First-principles data

| crystal | case | method | Bader charge of the Al atom [e] | total Bader charge of the ligands [e] | outward displacement of the Al atom [Å] | length of the Al atom's shortest bond to the surface [Å] | number of the Al atom's remaining bonds to the surface |
|---|---|---|---|---|---|---|---|
| clean (0001)-oriented α-Al₂O₃ slab | top Al atom (originally bonded to 3 O) carrying 1 CH3COO (the surface has 1 H on its O atoms), surface unit cell of 1.37 nm² | r2SCAN+rVV10 | 2.59 | -0.83 | 0.44 | 1.73 | 3 |